Calculated properties

LDA + Landauer transport predicts that fcc Cu with Co at its Σ7 (111) twist grain boundary (occupying Cu lattice sites, 0.86 solutes per nm²) (remark: the same calculation in r2SCAN missed its lab check on pure metals' clean boundaries; the solute hardly binds there; the solute's site lies off the boundary plane; the solute changed the boundary's structure; what a magnetic solute adds depends strongly on the functional; may not be converged) has a spin-up channel area-specific resistance of 0.229 fΩ m² and a specific resistance of the spin-down channel of 0.491 fΩ m².

r2SCAN+rVV10 gives the band of the antisymmetric Si-C stretch of CH3 bonded to Si (mixed with the rock of CH3 bonded to Si; one mode per cell) at the reacting site after the step SiMe3(NMe2) → SiMe3* + NMe2* on bare Au(111) (1.2 nm² cell) (remark: such values missed their lab check in r2SCAN+rVV10; the real surface's full reconstruction is left out; the product may have lower forms) a harmonic wavenumber of 675 cm⁻¹ and a harmonic vibrational frequency upon H-to-D isotopic substitution of 532 cm⁻¹.

r2SCAN+rVV10//rev-vdW-DF2 predicts that the reaction Al(acac)I2* → AlI2* + acac* on Al-terminated NiAl(100) (acac: acetylacetonate) (remark: the same calculation in rev-vdW-DF2 missed its lab check; a lower path, on which other bonds change too, may exist; only an estimate, as no saddle converged) has a transition-state energy relative to the adsorbed reactant of 1.19 eV and an energy of the activated complex relative to the reactant in the gas phase of -2.84 eV.

HSE gives the Ca-F pair (Ca_Al–F_O) in alpha-aluminum oxide (lowest-energy structure taken separately for each charge) (remark: not checked against measurements) a (+/0) thermodynamic transition level above the valence band edge of 0.68 eV, a pressure derivative of the (+1/0) level position above the valence-band maximum of -5 meV/GPa and a pressure coefficient of E_C − ε(+1/0) of 56 meV/GPa.